Calculated properties

Formula  Symmetry  System  Functional  Shortest Re–Re distance [Å]
Nb11ReAl4  Immm  close pair  r²SCAN  2.570